First-principles data

Cd2STe (R3m), +3% uniaxial strain along [1-100]
functional: PET-MAD-S 1.6+D3(BJ) (machine-learned potential)
total energy per atom referenced to zero strain: 3.416 meV per atom
uniaxial normal stress (compression negative): 1.241 GPa

W2MoS4Se2, sheet
functional: LDA
remark: doubtful
IP: 6.06 eV